Calculations on a surface Cu atom (bonded to 9 Cu, and to O of the adsorbate; 0.1 Å above the adsorbate-free surface's top heavy atom; one of 3 alike) beside intact adsorbed Ge(OMe)4 on bare Cu(111) slab (adsorbate coverage of 1.14 per nm²) with PBEsol ΔSCF on r2SCAN+rVV10 geometries (remark: its lab check passed, but had no case like this; at best metastable, as a reacted form is lower) yield an EB(Cu 2p3/2) (EF = 0, calibrated to one experimental line) of 932.40 eV and a Cu 2p3/2 binding energy shift relative to the substrate peak of -0.41 eV.